Simulation summary

Compound; Space group; System; Method; Remark; Result; lab value
NiO; R-3m; -; GGA-PBEsol; -; maximum spin magnetic moment on a single atom 1.306 Bohr magnetons; ordered moment 2 μB (rhombohedral, for Ni, neutron diffraction)
Zr2YCa3N6; C2/m; -; PET-MAD-S 1.6 (machine-learned potential); -; enthalpy of formation -1.66 eV/atom; -
MgCd2Zn2Se5; R3m; (11-20) surface, 4.1 Å film; GGA-PBEsol; -; theoretical minimum vertical band gap 2.246 eV; -
Cs2PoI6; Fm-3m; tantalum dopant on a polonium site (Ta_Po), 1-in-4 replacement; HSE; doubtful: the k-points may have missed a band edge, or a crossing of bands; "theoretical maximum gap around the Fermi energy 1.392 eV; theoretical HOMO-LUMO gap 1.392 eV"; -